Calculated properties

We ran G0W0@ωB97X-D3(BJ)//ωB97X-D3(BJ) on gaseous SO2Cl2 (name: sulfuryl chloride) (remark: not checked against measurements) and found that its binding energy of the occupied level numbered 11 from the HOMO, degenerate sets counted once is 21.3 eV, its binding energy of the occupied level numbered 12 from the HOMO, degenerate sets counted once is 27.2 eV, its binding energy of the occupied level numbered 13 from the HOMO, degenerate sets counted once is 28.1 eV, its binding energy of the occupied level numbered 14 from the HOMO, degenerate sets counted once is 32.8 eV and its binding energy of the occupied level numbered 15 from the HOMO, degenerate sets counted once is 35.9 eV.